Simulation summary

r²SCAN gives a cadmium orthosilicate(001) slab (Fddd) (2 O termination above Cd2Si) a lowest empty surface level below the bottom of the conduction band of 0.18 eV and a directionally averaged tensile surface stress of 2.4 N/m.

r²SCAN gives the (001) surface of Ca4FeN4 (Ibca) (ending in N over 2 Ca) a lowest empty surface level below the bottom of the conduction band of 0.24 eV and a directionally averaged tensile surface stress of 0.3 N/m.

r²SCAN predicts that the (112) surface of Cu4O3 (I41/amd) (ending in half a plane of Cu2O2 over Cu2O) has a lowest empty surface level below the bottom of the conduction band of 0.29 eV and a directionally averaged tensile surface stress of 0.7 N/m.

r²SCAN predicts that the (0001) surface of Sr3MgTa2O9 (P-3m1) (ending in half a plane of Mg over SrO3) has a lowest empty surface level below the bottom of the conduction band of 0.75 eV and a directionally averaged tensile surface stress of -1.1 N/m.